{"formula": "non-crystalline Ge₂₅Sb₄₀Te₃₅", "xc": "r2SCAN+rVV10", "remark": "a learned potential made the glass; this method failed its lab check; its conductivities tend to be low", "Allen-Feldman thermal conductivity at room temperature [W/m·K]": 0.154, "thermal diffusivity at room temperature [mm²/s]": 0.122}